LaPdSi3 (I4mm), spin-orbit: if heavy
functional: DFT (r2SCAN)
r2SCAN logarithmically averaged phonon energy ħω_log, with the spin-orbit coupling correction if any: 19.2 meV
intrinsic London penetration depth from r²SCAN, with any correction for spin-orbit coupling: 49 nm
ξ_0 (clean limit, r2SCAN + any SOC correction): 1661 nm
electron–phonon coupling constant times mean square phonon energy (r2SCAN, including any spin–orbit correction): 256 meV²

Ti4N3Cl2 (P-3m1), spin-orbit: if heavy
functional: DFT (r2SCAN)
r2SCAN logarithmically averaged phonon energy ħω_log, with the spin-orbit coupling correction if any: 25.9 meV
intrinsic London penetration depth from r²SCAN, with any correction for spin-orbit coupling: 74 nm
ξ_0 (clean limit, r2SCAN + any SOC correction): 70 nm
r2SCAN Fermi-surface spread of the superconducting gap Δ_k, including any spin-orbit correction: 42 %
electron–phonon coupling constant times mean square phonon energy (r2SCAN, including any spin–orbit correction): 645 meV²

AlTi7 (P-6m2, No. 187), spin-orbit: if heavy
functional: DFT (r2SCAN)
r2SCAN logarithmically averaged phonon energy ħω_log, with the spin-orbit coupling correction if any: 20.6 meV
intrinsic London penetration depth from r²SCAN, with any correction for spin-orbit coupling: 103 nm
ξ_0 (clean limit, r2SCAN + any SOC correction): 74 nm
r2SCAN Fermi-surface spread of the superconducting gap Δ_k, including any spin-orbit correction: 41 %
electron–phonon coupling constant times mean square phonon energy (r2SCAN, including any spin–orbit correction): 294 meV²

C15 LaMg2, spin-orbit: if heavy
functional: DFT (r2SCAN)
r2SCAN logarithmically averaged phonon energy ħω_log, with the spin-orbit coupling correction if any: 8.6 meV
intrinsic London penetration depth from r²SCAN, with any correction for spin-orbit coupling: 72 nm
ξ_0 (clean limit, r2SCAN + any SOC correction): 345 nm
r2SCAN Fermi-surface spread of the superconducting gap Δ_k, including any spin-orbit correction: 30 %
electron–phonon coupling constant times mean square phonon energy (r2SCAN, including any spin–orbit correction): 81 meV²
pair-breaking current density in the absence of defects: 6 MA/cm²

C6Ca (P6/mmm, No. 191), spin-orbit: if heavy
functional: DFT (r2SCAN)
r2SCAN logarithmically averaged phonon energy ħω_log, with the spin-orbit coupling correction if any: 25.6 meV
intrinsic London penetration depth from r²SCAN, with any correction for spin-orbit coupling: 47 nm
ξ_0 (clean limit, r2SCAN + any SOC correction): 27 nm
r2SCAN Fermi-surface spread of the superconducting gap Δ_k, including any spin-orbit correction: 46 %
electron–phonon coupling constant times mean square phonon energy (r2SCAN, including any spin–orbit correction): 4674 meV²

Mo2C (Pbcn), spin-orbit: if heavy
functional: DFT (r2SCAN)
r2SCAN logarithmically averaged phonon energy ħω_log, with the spin-orbit coupling correction if any: 23.3 meV
intrinsic London penetration depth from r²SCAN, with any correction for spin-orbit coupling: 55 nm
ξ_0 (clean limit, r2SCAN + any SOC correction): 56 nm
r2SCAN Fermi-surface spread of the superconducting gap Δ_k, including any spin-orbit correction: 29 %
electron–phonon coupling constant times mean square phonon energy (r2SCAN, including any spin–orbit correction): 765 meV²

LiMgB4 (P6/mmm), spin-orbit: if heavy
functional: DFT (r2SCAN)
r2SCAN logarithmically averaged phonon energy ħω_log, with the spin-orbit coupling correction if any: 59.4 meV
intrinsic London penetration depth from r²SCAN, with any correction for spin-orbit coupling: 37 nm
ξ_0 (clean limit, r2SCAN + any SOC correction): 36 nm
r2SCAN Fermi-surface spread of the superconducting gap Δ_k, including any spin-orbit correction: 146 %
electron–phonon coupling constant times mean square phonon energy (r2SCAN, including any spin–orbit correction): 3174 meV²

N8Ti7 (Fm-3m, No. 225), spin-orbit: if heavy
functional: DFT (r2SCAN)
r2SCAN logarithmically averaged phonon energy ħω_log, with the spin-orbit coupling correction if any: 39.2 meV
intrinsic London penetration depth from r²SCAN, with any correction for spin-orbit coupling: 46 nm
ξ_0 (clean limit, r2SCAN + any SOC correction): 151 nm
r2SCAN Fermi-surface spread of the superconducting gap Δ_k, including any spin-orbit correction: 75 %
electron–phonon coupling constant times mean square phonon energy (r2SCAN, including any spin–orbit correction): 1164 meV²

In2NNb2 (P63/mmc, No. 194), spin-orbit: if heavy
functional: DFT (r2SCAN)
r2SCAN logarithmically averaged phonon energy ħω_log, with the spin-orbit coupling correction if any: 19.9 meV
intrinsic London penetration depth from r²SCAN, with any correction for spin-orbit coupling: 72 nm
ξ_0 (clean limit, r2SCAN + any SOC correction): 27 nm
r2SCAN Fermi-surface spread of the superconducting gap Δ_k, including any spin-orbit correction: 57 %
electron–phonon coupling constant times mean square phonon energy (r2SCAN, including any spin–orbit correction): 760 meV²
pair-breaking current density in the absence of defects: 72 MA/cm²

C3Nb2Zr (Immm, No. 71), spin-orbit: if heavy
functional: DFT (r2SCAN)
r2SCAN logarithmically averaged phonon energy ħω_log, with the spin-orbit coupling correction if any: 28.1 meV
intrinsic London penetration depth from r²SCAN, with any correction for spin-orbit coupling: 43 nm
ξ_0 (clean limit, r2SCAN + any SOC correction): 62 nm
r2SCAN Fermi-surface spread of the superconducting gap Δ_k, including any spin-orbit correction: 31 %
electron–phonon coupling constant times mean square phonon energy (r2SCAN, including any spin–orbit correction): 1253 meV²

InN2Y3 (P63/mmc, No. 194), spin-orbit: if heavy
functional: DFT (r2SCAN)
r2SCAN logarithmically averaged phonon energy ħω_log, with the spin-orbit coupling correction if any: 10.8 meV
intrinsic London penetration depth from r²SCAN, with any correction for spin-orbit coupling: 63 nm
ξ_0 (clean limit, r2SCAN + any SOC correction): 458 nm
r2SCAN Fermi-surface spread of the superconducting gap Δ_k, including any spin-orbit correction: 239 %
electron–phonon coupling constant times mean square phonon energy (r2SCAN, including any spin–orbit correction): 253 meV²

Ti2InN (P63/mmc), spin-orbit: if heavy
functional: DFT (r2SCAN)
r2SCAN logarithmically averaged phonon energy ħω_log, with the spin-orbit coupling correction if any: 27.7 meV
intrinsic London penetration depth from r²SCAN, with any correction for spin-orbit coupling: 70 nm
ξ_0 (clean limit, r2SCAN + any SOC correction): 319 nm
r2SCAN Fermi-surface spread of the superconducting gap Δ_k, including any spin-orbit correction: 120 %
electron–phonon coupling constant times mean square phonon energy (r2SCAN, including any spin–orbit correction): 538 meV²
pair-breaking current density in the absence of defects: 6 MA/cm²

rock-salt ScSe, spin-orbit: if heavy
functional: DFT (r2SCAN)
r2SCAN logarithmically averaged phonon energy ħω_log, with the spin-orbit coupling correction if any: 8.0 meV
intrinsic London penetration depth from r²SCAN, with any correction for spin-orbit coupling: 51 nm
ξ_0 (clean limit, r2SCAN + any SOC correction): 31 nm
r2SCAN Fermi-surface spread of the superconducting gap Δ_k, including any spin-orbit correction: 62 %

MoTi2Zn (Fm-3m, No. 225), spin-orbit: if heavy
functional: DFT (r2SCAN)
r2SCAN logarithmically averaged phonon energy ħω_log, with the spin-orbit coupling correction if any: 19.1 meV
intrinsic London penetration depth from r²SCAN, with any correction for spin-orbit coupling: 61 nm
ξ_0 (clean limit, r2SCAN + any SOC correction): 30 nm
r2SCAN Fermi-surface spread of the superconducting gap Δ_k, including any spin-orbit correction: 29 %
electron–phonon coupling constant times mean square phonon energy (r2SCAN, including any spin–orbit correction): 399 meV²
pair-breaking current density in the absence of defects: 90 MA/cm²

MoTc7YZr3 (P3m1, No. 156), spin-orbit: if heavy
functional: DFT (r2SCAN)
r2SCAN logarithmically averaged phonon energy ħω_log, with the spin-orbit coupling correction if any: 10.3 meV
intrinsic London penetration depth from r²SCAN, with any correction for spin-orbit coupling: 88 nm
ξ_clean: 10 nm
r2SCAN Fermi-surface spread of the superconducting gap Δ_k, including any spin-orbit correction: 23 %
electron–phonon coupling constant times mean square phonon energy (r2SCAN, including any spin–orbit correction): 315 meV²

CrRu3B8 (Pmm2), spin-orbit: if heavy
functional: DFT (r2SCAN)
r2SCAN logarithmically averaged phonon energy ħω_log, with the spin-orbit coupling correction if any: 33.9 meV
electron–phonon coupling constant times mean square phonon energy (r2SCAN, including any spin–orbit correction): 503 meV²